Calculated properties

α-cristobalite SiO2(101) with 4.9 single silanols per nm², reaction O-BBr2* + H2O → O-BBr(OH)* + HBr (co-reactant's ligand exchange; following O-H* + BBr3 → O-BBr2* + HBr; the grafted B is bonded to one O of the surface), 1.63 nm² cell; RPBE//r2SCAN+rVV10 (remark: not checked against measurements); energy of adsorption of the unreacted species (exothermic taken as negative): -0.49 eV; reaction energy from separated reactants to separated products: -0.60 eV; reaction energy at the best site found, after byproduct desorption and relative to the separated reactants: -0.67 eV; energy of reaction with all products still adsorbed, relative to the isolated reactants: -0.73 eV; ΔE_des (gaseous product): 0.13 eV
hydrogen-terminated silicon (110) with one Si-H bond per top-layer atom, etch step F2(g) → F (on the site's neighbour Si) + F (on the site's own Si), with the surface's Si-Si parted (the first reaction of F2 near the Si-Si back bond of (*Si)(*SiH)SiF2; once the site has reacted with 1 HF), cell area 1.25 nm²; RPBE//r2SCAN+rVV10 (remark: not checked against measurements); adsorption energy of the pre-reaction complex (negative if exothermic): 0.05 eV; energy change on forming the product from the separated reactants: -6.35 eV
2×2 adatom structure of clean Ge(111), reaction Si(SiH3)4(g) → Si(SiH3)3* + SiH3* (dissociative adsorption; Si(SiH3)3 goes to the Ge adatom and SiH3 to the Ge rest atom) at an adatom and the nearest rest atom (bare Ge and bare Ge), 1.66 nm² supercell; HSE06-D3(BJ)//r2SCAN+rVV10 (remark: not checked against measurements); precursor-state adsorption energy before reaction (negative = bound): -0.89 eV; E(product) − E(separated reactants): -1.97 eV